Calculated properties

LDA+SOC predicts that a substitutional Lu impurity at the U site in cubic USi3 [#221] (1-in-8 replacement) has a DOS near E_F (about ±0.4 eV) of 0.805 states/eV per atom.
PET-OMat-S (machine-learned potential) gives a neutral vacancy on the Hf sublattice in hexagonal Hf2Fe3Sn [#194] (vs. pure elements, 36 atoms/cell) a defect formation enthalpy ΔH_f of 2.70 eV.
r²SCAN gives orthorhombic ordered CdSe0.25Te0.25S0.5 [#38] a K_0 of 53 GPa.
SCAN+rVV10 predicts that a neutral vacancy on the W sublattice (site 1 of 2) in hexagonal Ti2W3N5 [#187] (40-site supercell) has a DOS near E_F (about ±0.4 eV) of 0.348 states/eV per atom.
PET-OMat-S (machine-learned potential) gives a substitutional Sn impurity at the In site (next to 2 As and 2 P) in triclinic In2Ga5P6As [#1] (1-in-4 replacement) a ΔE_sub of 0.55 eV.
r²SCAN gives a substitutional P impurity at the Se site (next to 1 Ta and 2 W) in orthorhombic Ta2NbWSe8 [#25] (1-in-16 replacement) a DOS near E_F (about ±0.4 eV) of 0.509 states/eV per atom.
r2SCAN+SOC gives a substitutional Hf impurity at the Ti site in hexagonal ZrTi6Sb6 [#191] (1-in-12 replacement) a DOS near E_F (about ±0.4 eV) of 0.524 states/eV per atom.
HISS gives the (111) cubic Mg2Sc6N surface [#225] (10.4 Å slab) a DOS near E_F (about ±0.2 eV) of 0.806 states/eV per atom.
MGGAC predicts that a substitutional Zn impurity at the Co site (site 4 of 4) in rhombohedral ordered CoGe0.625Si0.375 [#146] (1-in-16 replacement) has a DOS near E_F (about ±0.4 eV) of 0.384 states/eV per atom.
r²SCAN gives the (110) surface of Ta3Nb2W5 [P2/m] (4.7 Å film) a DOS near E_F (about ±0.2 eV) of 0.892 states/eV per atom.
GGA-PBEsol predicts that the (001) orthorhombic NbPtSi surface [#62] (7.4 Å slab) has a surface formation energy of 2.47 J/m2.
PET-OMat-S (machine-learned potential) predicts that a neutral vacancy on the Pb sublattice in triclinic MgPb2SnS4 [#2] (vs. pure elements, 32 atoms/cell) has a defect formation enthalpy ΔH_f of 1.16 eV.